{"compound": "Sr2Ag3Au", "space_group": "#8", "method": "DFT-r2SCAN", "average Sr Bader charge [e]": 1.39, "average Ag Bader charge [e]": -0.58, "average Au Bader charge [e]": -1.02}
{"compound": "MgRhIrSi", "space_group": "#216", "method": "DFT-r2SCAN", "plasma frequency [eV]": 4.45, "rms band velocity at the Fermi level [×10⁵ m/s]": 5.40, "product of electrical resistivity ρ and carrier mean free path λ [×10⁻¹⁶ Ω m²]": 18.4}
{"compound": "ordered Zr2In0.5Al0.5N", "space_group": "#187", "method": "DFT-r2SCAN", "bare intraband plasma frequency ħω_p [eV]": 3.62, "minimum unscreened ħω_p over polarizations [eV]": 2.62, "lowest volume plasmon energy Ep [eV]": 14.64, "percentage of solar radiation absorbed by an opaque slab [%]": 46, "daylight transmission at 10 nm thickness [%]": 20, "energy width ΔE of the hyperbolic window [eV]": 0.00}
{"compound": "HgGa2O4", "space_group": "#227", "method": "DFT-r2SCAN", "energy separation ΔE to the next valence band [eV]": 0.00}
{"compound": "NbCuIn2", "space_group": "#123", "method": "DFT-r2SCAN", "real part of the dielectric function at 633 nm": 9.3, "imaginary part of the dielectric function at 633 nm": 16}
{"compound": "Ba5Bi3F", "space_group": "#140", "method": "r2SCAN+rVV10", "electron eff. mass (ab plane) [m₀]": 0.34, "c-axis electron effective mass [m₀]": 0.73}
{"compound": "K2MnVCl6", "space_group": "#14", "method": "r2SCAN+U", "mean Bader atomic volume of potassium [Å^3]": 20.9, "mean Bader atomic volume of manganese [Å^3]": 11.3, "mean Bader atomic volume of vanadium [Å^3]": 11.7, "mean Bader atomic volume of chlorine [Å^3]": 29.9}
{"compound": "PtAu2Sb6", "space_group": "#162", "method": "r2SCAN+rVV10", "energy width ΔE of the hyperbolic window [eV]": 0.00, "interband ε2 averaged over 800–2500 nm": 57}
{"compound": "NiPd2I6", "space_group": "#12", "method": "r2SCAN+U+rVV10", "magnitude of ms(Ni) with SOC [μ_B]": 1.50}
{"compound": "Sc3Te4", "space_group": "#160", "method": "r2SCAN+rVV10", "energy width ΔE of the hyperbolic window [eV]": 0.22, "interband ε2 averaged over 800–2500 nm": 6.4}
{"compound": "PuTiO3Cl", "space_group": "#12", "method": "DFT-r2SCAN", "Ti–O nearest-neighbor distance [angstrom]": 1.85, "Pu–O nearest-neighbor distance [angstrom]": 2.23, "Pu–Cl nearest-neighbor distance [angstrom]": 3.00}
{"compound": "ZnGaF5", "space_group": "#71", "method": "r2SCAN shifted to the HSE06 gap", "long-wavelength index of refraction": 1.45, "ε∞": 2.10, "RI at 589 nm": 1.46, "optical anisotropy Δn in the long-wavelength limit": 0.014, "Δn at 589 nm": 0.015, "Abbe number Vd": 91}
{"compound": "Pr3Si2S8Cl", "space_group": "C2/c", "method": "r2SCAN shifted to the HSE06 gap", "refractive index n at 12° from [100] (λ = 589 nm)": 2.42, "RI at 589 nm (along b)": 2.44, "principal index of refraction at λ = 589 nm with vibration direction 18° from c": 2.49}
{"compound": "RbLuO2", "space_group": "R-3m", "method": "DFT-r2SCAN", "C11 [GPa]": 209, "C12 [GPa]": 54.8, "C13 [GPa]": 37.2, "C33 [GPa]": 177, "C44 [GPa]": 38.0, "C14 [GPa]": 7.7}
{"compound": "KCrSnS4", "space_group": "#6", "method": "DFT-r2SCAN", "Cr quadrupolar coupling magnitude [MHz]": 2.04, "highest pure quadrupole resonance frequency of chromium [MHz]": 1.10, "principal EFG component Vzz at the Sn site [×10²¹ V/m²]": -1.59, "η of the EFG at Sn": 0.67}
{"compound": "BaFe2AsN2", "space_group": "#11", "method": "DFT-r2SCAN", "average Ba Bader charge [e]": 1.52, "average Fe Bader charge [e]": 0.82, "average As Bader charge [e]": -0.72, "average N Bader charge [e]": -1.21}
{"compound": "CsAgNiCl6", "space_group": "#149", "method": "r2SCAN+U+rVV10", "electron eff. mass (ab plane) [m₀]": 8.8}
{"compound": "Rb2Ga2Sb2O7", "space_group": "P-3m1", "method": "DFT-HSE06", "calculated band gap [eV]": 4.56}
{"compound": "Cu2AlF6", "space_group": "#58", "method": "DFT-r2SCAN", "total magnetic moment per atom [μ_B/atom]": 0.11}
{"compound": "FeAu2ScO6", "space_group": "#15", "method": "r2SCAN+U", "C46 [GPa]": 30.1}
{"compound": "Ni4Ta2O9", "space_group": "#165", "method": "r2SCAN+U", "volume [A^3/atom]": 10.6}
{"compound": "MgS", "space_group": "R3m", "method": "r2SCAN shifted to the HSE06 gap", "direct absorption onset at α = 1 μm⁻¹ [eV]": 4.60, "calculated energy difference ΔE (absorption onset minus band gap) [eV]": 0.07, "direct absorption onset at α = 10 μm⁻¹ [eV]": 5.57, "direct optical absorption coefficient α at λ = 589 nm [per μm]": 0.00, "ideal solar cell efficiency for a 0.5 μm thick absorber with direct absorption only [%]": 0.0}
{"compound": "ordered Mg0.75Hg0.25S", "space_group": "#215", "method": "GW (G₀W₀@r2SCAN)", "calculated band gap [eV]": 3.64}
{"compound": "Ba4TiRu3O12", "space_group": "#166", "method": "DFT-r2SCAN", "principal EFG component Vzz at the Ti site [×10²¹ V/m²]": 0.96, "η of the EFG at Ti": 0.00, "Ti quadrupolar coupling magnitude [MHz]": 5.71, "highest pure quadrupole resonance frequency of titanium [MHz]": 1.22}